Computed values

We ran DFT (r2SCAN) on Co$_2$Pt$_3$ [R$\bar{3}$m] and found that its K$_0$ is 232 GPa.
We ran DFT (r2SCAN) on Al$_2$N$_3$Sc$_4$ [P$\bar{3}$m1] and found that its net magnetic moment μ is 0.0 Bohr magnetons per atom.
We ran DFT (r2SCAN) on Au$_3$YZn$_2$ [P$\bar{3}$m1] and found that its modulus of elasticity in shear is 34 GPa and its modulus of elasticity is 92 GPa.
We ran DFT (r2SCAN) on Sr2GeNbO6 [Fm-3m] and found that its mass per unit volume is 5.96 g/cm3, its energy relative to competing phases is 140 meV atom⁻¹ and its atomisation energy per atom is 5.83 eV/atom.